[r2SCAN] underdense amorphous InGaZnO₄ of density 5.24 g/cm³, Ga atom (bonded to 4 O at 1.82 to 1.90 Å), defect-free, quenched sample 8 (remark: such values missed their lab check; a learned potential made the glass): gallium-71 quadrupolar coupling C_Q = 14.5 MHz, electric-field-gradient (EFG) asymmetry η = 0.85